## HfSiTi (Pnma), neutral titanium self-interstitial, 24-atom cell
TPSS results
DOS within ~0.4 eV of E_F: 0.875 states/eV per atom

## Ag2Au6InSb (C2)
r2SCAN-L results
DOS within ~0.4 eV of E_F: 0.271 states/eV per atom

## Hf3Co2Cu3 (P31m), Ir substituting for Co, 1 in 6
optB88-vdW results
remark: doubtful: it includes the strain energy of another functional's geometry
substitution energy: -0.63 eV

## Chevrel-phase Mo3Te4, substitutional nitrogen impurity at the tellurium site (3-fold site), 1 in 16
r2SCAN results
substitution energy: 0.90 eV

## Ga3Ni4SnSr2 (C222)
TASK results
DOS within ~0.4 eV of E_F: 0.516 states/eV per atom

## Au3In3Sn2 (Pmm2)
PET-MAD-S 1.6 (machine-learned potential) results
cell volume per atom: 22.9 Å^3/atom

## Sc2Te, (100) surface slab, about 8 Å thick, with Al for the outermost Sc
r2SCAN results
E_vac − E_F: 3.50 eV

## SnSi5C4Ge2 (Pmm2), B substituting for C (site 1 of 4), 1 in 16
r2SCAN results
substitution energy: -0.56 eV